Ba₅Hf₄S₁₃ (barium hafnium sulfide) in I4/mmm by HSEsol (remark: without LO-TO splitting) → top zone-centre optical mode 429 cm-1